Simulation summary

Crystal, Symmetry, Functional, Mixing energy relative to PdS₂ and PtS₂ in the P-3m1 structure [meV atom⁻¹]
PdPt3S8, P-3m1, SCAN+rVV10, 0.796